compound & case & theory & remark & result \\
\hline
a-SiO2 slab with 4.1 surface OH per nm² & bis(N,N'-diisopropylacetamidinato)manganese adsorbed, 1.45 nm² supercell & optB88-vdW//r2SCAN+rVV10 & not checked against measurements; one patch of a glass that a learned potential made; the slab has a lower form & molecular adsorption energy, E(surface + molecule) − E(surface) − E(molecule) -2.07 eV \\
amine-functionalized monoclinic HfO2(001) bearing 3.8 bridging NH2 and 3.8 bridging OH groups per square nanometer & reaction MoF6 → MoF5* + F*, 1.06 nm² supercell & optB88-vdW//r2SCAN+rVV10 & r2SCAN+rVV10 missed its lab check on barriers; other bonds change too; the slab has a lower form & TS energy relative to separated reactants -0.89 eV \\
ruthenium (0001) surface with an ordered (2×2) oxygen adlayer in hcp hollows at 1/4 monolayer coverage & reaction Hf(OtBu)4 → Hf(OtBu)3* + OtBu* (Hf(OtBu)4 = tetrakis(tert-butoxo)hafnium), 1.76 nm² supercell & optB88-vdW//r2SCAN+rVV10 & r2SCAN+rVV10 missed its lab check on barriers; the saddle covers only part of the step; the saddle may be that of another motion & TS energy relative to separated reactants -1.49 eV \\
bare TiN(100) & reaction InMe3 → C3H8In* + H* (by C-H scission, on the surface's metal atoms; InMe3 = trimethylindium) at a full inhibitor layer of butanethiol (bound by BuSH → C4H9S* + ½ H2; 5.6 per nm²), less one molecule per cell,, 1.78 nm² cell, gas at 10 Pa & transition-state theory on r2SCAN+rVV10 & not checked against measurements; from a constrained structure, not a true saddle; its electronic state is in doubt; the reference layer relaxed to a lower form; with estimated vibrations & log10 A (s⁻¹), reaction from the adsorbed state, 250 °C 10.6; log10[k(250 °C)/s⁻¹] for the adsorbed precursor state reacting -12.0 \\
clean copper (111) surface & H2O adsorbed on a full inhibitor layer of (dimethylamino)dimethyl(octyl)silane (bound by SiMe2(nOct)(NMe2) → SiC12H28N* + ½ H2; 1.3 per nm²), at a gas pressure of 10 Pa, in a 1.48 nm² simulation cell & transition-state theory on rev-vdW-DF2//r2SCAN+rVV10 & r2SCAN+rVV10 missed its lab check on layers' densities and losses & log10(θ) at adsorption-desorption equilibrium for the intact molecule, 250 °C, reactions ignored -7.8 \\
bare W(110) & reaction Y(MeCp)3 → C18H20Y* + H* (by C-H scission; Y(MeCp)3 = tris(methylcyclopentadienyl)yttrium) at a full inhibitor layer of (dimethylamino)trimethylsilane (bound by SiMe3(NMe2) → SiC5H14N* + ½ H2; 2.0 per nm²), less one molecule per cell,, 1.48 nm² cell, gas at 10 Pa & transition-state theory on rev-vdW-DF2//r2SCAN+rVV10 & not checked against measurements; assumes that the H is carried off; with estimated vibrations & log10 of the net rate per site in s⁻¹ at 150 °C, ignoring competing reactions -0.1; log10 of the net rate per site in s⁻¹ at 250 °C, ignoring competing reactions 2.4; log10 of the net rate per site in s⁻¹ at 350 °C, ignoring competing reactions 3.8 \\